DFT results

r2SCAN+D3(BJ) predicts that a phosphorus dopant on a selenium site (site 2 of 4) in GaIn₂SSe₂ [P3m1, No. 156] (on 1 of 16 sublattice sites) has a computed widest gap in the density of states around EF of 0.748 eV and a computed highest occupied to lowest unoccupied eigenvalue gap of 0.000 eV. PBEsol predicts that a tellurium dopant on a bromine site in a sheet of CuC₂NH₂Br (25% Te substitution) has a computed widest gap in the density of states around EF of 0.633 eV and a computed highest occupied to lowest unoccupied eigenvalue gap of 0.000 eV. HSE06 predicts that AsLiMnO₅ [P1̄, No. 2] has a computed widest gap in the density of states around EF of 2.350 eV, a computed highest occupied to lowest unoccupied eigenvalue gap of 2.350 eV and a largest on-site spin moment of 2.827 Bohr magnetons. PBE0 gives a neutral phosphorus-on-aluminum antisite defect in Al₂Ga₃P₃Sb₂ [Cm, No. 8] (supercell of 30 atoms) a computed widest gap in the density of states around EF of 1.258 eV and a computed highest occupied to lowest unoccupied eigenvalue gap of 1.258 eV. HSE12 gives a silicon dopant on a tellurium site in Sb₂Se₂Te [R3m, No. 160] (on 1 of 7 sublattice sites) a computed widest gap in the density of states around EF of 0.269 eV and a computed highest occupied to lowest unoccupied eigenvalue gap of 0.269 eV. B1WC gives the neutral gallium vacancy in GaO₆Sc₃ [Cmc2₁, No. 36] (supercell of 40 atoms) a computed widest gap in the density of states around EF of 3.406 eV, a computed highest occupied to lowest unoccupied eigenvalue gap of 1.887 eV, a net μ_spin per cell of 3 Bohr magnetons and a largest on-site spin moment of 0.655 Bohr magnetons. HSE06 gives Ge₂Si₃Sn₂ [P1, No. 1] a computed widest gap in the density of states around EF of 0.609 eV and a computed highest occupied to lowest unoccupied eigenvalue gap of 0.609 eV. sX-LDA predicts that the neutral indium vacancy (site 2 of 4) in AsGa₃In₄P₆ [Imm2, No. 44] (supercell of 28 atoms) (remark: doubtful: the moment doesn't fit the electron count, so bands are partly filled on this k-mesh) has a computed widest gap in the density of states around EF of 0.701 eV, a computed highest occupied to lowest unoccupied eigenvalue gap of 0.000 eV, a net μ_spin per cell of 0.700 Bohr magnetons and a largest on-site spin moment of 0.069 Bohr magnetons. GW (G0W0@HSE06) predicts that a neutral Ga-on-Al antisite (site 1 of 3) in ScGa2Al3N6 [P3m1] (36-atom cell) has a computed widest gap in the density of states around EF of 4.539 eV and a computed highest occupied to lowest unoccupied eigenvalue gap of 4.539 eV. r2SCAN gives a calcium dopant on a magnesium site in MgS₂TeZn₂ [Imm2, No. 44] (on 1 of 5 sublattice sites) a computed widest gap in the density of states around EF of 1.521 eV and a computed highest occupied to lowest unoccupied eigenvalue gap of 1.521 eV. DD-r2SCANH predicts that Ca₃O₅Si [P6₃mc, No. 186] has a computed widest gap in the density of states around EF of 6.071 eV and a computed highest occupied to lowest unoccupied eigenvalue gap of 6.071 eV. TASK gives Ge substituting for N in MgMoN2 [P63/mmc] (1 in 16) a computed widest gap in the density of states around EF of 0.234 eV and a computed highest occupied to lowest unoccupied eigenvalue gap of 0.000 eV.